DFT results

formula & method & remark & Cl–V pair migration energy along [1-10] (Mo sites) [eV] & Cl–V pair migration energy along [11-4] (Mo sites) [eV] & E$_{m}$^[1-10] (Cl interstitial/interstitialcy) [eV] & E$_{m}$^[11-4] (Cl interstitial/interstitialcy) [eV] \\
\hline
bcc Mo Σ9 (221)[1-10] symmetric tilt grain boundary, Cl diffusion & RPBE & the same calculation in r2SCAN missed its lab check & 1.70 & 2.29 & 1.90 & 2.09 \\